Simulation summary

At the r2SCAN meta-GGA level, MoClI3 (P63mc) (on the lattice of HfClI3) shows a max. atomic spin moment m_s of 1.622 Bohr magnetons.

At the optB88-vdW level, KTaSe2 (P63/mmc) shows a lowest optical phonon frequency at Γ (imaginary shown as negative) of 34.82 cm-1.

According to PET-OMat-S (machine-learned potential), RuPt3Ni4Ge4 (P3m1) (remark: doubtful: it relaxed to a cell whose proportions differ from the given one's by over 8%) has a volume per atom of 14 Å³ per atom.

At the PET-OMAD-S (machine-learned potential) level, Zr2MoGe2 (P4/mbm) shows an incompressibility of 155 GPa.